Compound	System	Method	Remark	PL band width W(0 K) for electron capture by the +1 state [eV]
monoclinic HfO2	W at the Hf position (W_Hf), net spin 1 μB at charge +1 and 2 μB at charge 0	hybrid DFT (HSE06)	such values missed their lab check	0.55